Calculated properties

| Compound | Case | Theory | Remark | ¹¹⁵In Fermi contact hyperfine coupling [MHz] | Principal hyperfine parameter Aii of ¹¹⁵In (smallest in magnitude) [MHz] | ¹¹⁵In A-tensor principal value (middle by absolute value) [MHz] | Largest-magnitude eigenvalue of the In-115 hyperfine matrix [MHz] |
|---|---|---|---|---|---|---|---|
| low-density amorphous InGaZnO4 (4.75 g/cm³) | In atom (neighbours O at 2.05, 2.07, 2.10, 2.21 and 2.23 Å; nearest metal Ga at 2.91 Å; 3.51 Å from the defect) at interstitial H (charge 0; as H on metal; nearest metals Zn at 1.6 Å, In at 2.1 Å, Zn at 3.2 Å, In at 3.5 Å and Ga at 3.6 Å) | HSE06 on r2SCAN geometries | a learned potential made the glass; the structure isn't a minimum in HSE06; this method's Ga and In couplings were 30 to 70% too small in two measured radicals; the isotropic part lacks core polarization; this form is never the stable one in HSE06 | -35.7 | -34.8 | -35.1 | -37.2 |